{"formula": "MgCd3Se2Te2", "sg": "P3m1", "xc": "AM05", "formation energy [eV/atom]": -0.6}